Task: estimate the DFT (r2SCAN) result for a film, in (110) orientation, of Ti$_2$TaIr (~9 Å thick, outermost Ir replaced by Ni).
Answer: near-Fermi-level density of states (DOS, window half-width ≈ 0.2 eV) 0.865 states/eV per atom

Q: What does GW (G0W0 from r²SCAN) give for a neutral O$_{i}$ center in InGaSSe (C2/m, #12) (supercell of 24 atoms)?
A: The calculated largest energy gap near the Fermi level is 2.233 eV and the calculated occupied-unoccupied gap is 2.233 eV.

Task: estimate the hybrid DFT (HSE06) result for AgInSTe (0 1 0) (Cc, #9) (13.0 Å thick film).
Answer: ⟨d$_{NN}$⟩ 2.548 Å, separation of the film's two opposite outermost atomic planes 11.59 Å and minimum nearest-neighbour distance 2.356 Å

Task: estimate the DFT (PBEsol) result for the (010) surface of LuSeO3F (P21/m) (6.9 Å film).
Answer: E$_{vac}$ − E$_{CBM}$ 2.61 eV